First-principles data

Calculations on regular Si–Si pair bond in the near-interface region of Si4O5N2 on Si(001) (1.0 Å into the Si from interface 1, total charge 0, reaction: among the atoms of Si-Si + HCl, a step that breaks Si-Si and Cl-H and forms Si-H, Si-Cl and Si-H) with r2SCAN (remark: one path at one site in one model; not checked against measurements) yield an EIS − E(site⁰) − E(HCl, gas) of -0.19 eV and an energy of the reaction-path end point relative to the neutral site and HCl at infinite separation of 0.04 eV.

Calculations on gas-phase dissociative attachment (e + AlH2(SiH3) → SiH3⁻ + AlH2) with ωB97M-V//ωB97X-D3(BJ) (remark: not checked against measurements) yield a thermochemical threshold Eth(0 K) of 1.57 eV.

Calculations on thermal ALD of RuAl on Al-terminated RuAl(100) from [RuCl2(CO)3]2, then AlH(CH3)2 (doses: 10 Pa for 2 s then 100 Pa for 10 s, with 5 s purges) with a mean-field microkinetic model on RPBE//rev-vdW-DF2 (worse than guessing on published processes) (remark: this model missed its lab check; growth from the precursor alone may be false; the model has no sink for the precursor's carbon, so any that stays limits growth; some by-products' volatility is assumed; the cycles deposit an excess of the co-reactant's metal, with solid C favoured; the co-reactant alone keeps depositing its own metal) yield a net Al deposition per ALD cycle at 400 °C of 1.2 atoms/nm² and a net Ru deposition per ALD cycle at 400 °C of 0.00 atoms/nm².

With r2SCAN, we obtain for the three-layer (111) twin lamella in cubic ZnSe (F-43m) (both faces together) (remark: not checked against measurements) a planar fault energy of 18.5 mJ/m² and an unrelaxed fault energy of 19.0 mJ/m².

With r2SCAN+rVV10//rev-vdW-DF2, we obtain for the reaction NH3(a) → NH2(a) + H(a) on IrSi(011), Si termination, b < a < c axis convention (remark: the same calculation in rev-vdW-DF2 missed its lab check) a barrier height from the adsorbed reactant to the transition state of 0.77 eV and an ETS relative to the gas-phase reactant of -0.73 eV.

With PBEsol ΔSCF on r2SCAN+rVV10 geometries, we obtain for a surface Zn atom (bonded to 3 O, and to Cl of the adsorbate; 1.1 Å below the adsorbate-free surface's top heavy atom; one of 2 alike) beside the adsorbed product of the step O-H* + ZrCl4 → O-ZrCl3* + HCl on hydroxylated wurtzite ZnO(0001) (5.6 bridging OH/nm²) (coverage 0.92 per nm²) (remark: its lab check passed, but had no case like this; the slab has an unscreened polarization field; the slab's own field lowers the top's lines by roughly 0.2 eV against the substrate's; the product may have lower forms) a Zn 2p3/2 chemical shift referenced to the substrate's own Zn 2p3/2 line of 0.36 eV.

Calculations on the etch step (*Si)2(*SiI)SiI + HI(g) → (*Si)(*SiI)SiI2 + *SiH (HI breaking the Si-Si back bond) on I-terminated Si(100)-(2×1) (one I per dimer atom) (1.18 nm² cell) with HSE06-D3(BJ)//r2SCAN+rVV10 with a ωB97M-V cluster correction (remark: not checked against measurements; includes the strain of a crowded layer) yield a ΔE_ads prior to reaction (< 0 when bound) of -0.24 eV and a reaction energy from separated reactants to product of 1.08 eV.

Calculations on the reaction TaCp(CO)3* → TaCp(CO)2* + CO* on Al-terminated Al3Ta(110) with optB88-vdW//rev-vdW-DF2 (remark: this method puts whole depositions too far uphill) yield a ΔE of reaction with adsorbates at infinite separation of -0.07 eV.